Crystal & System & Functional & Remark & Length of the newly formed Cl-Mo bond in the product [angstrom] & Length of the newly formed S-O bond in the product [angstrom] \\
\hline
bare α-MoO3(010) & ligand transfer O* + SOCl2 → O-SOCl* + Cl*, which hands Cl to a top Mo atom (originally bonded to 6 O), 1.29 nm² cell & r2SCAN+rVV10 & the slab may be too thin & 2.65 & 1.72 \\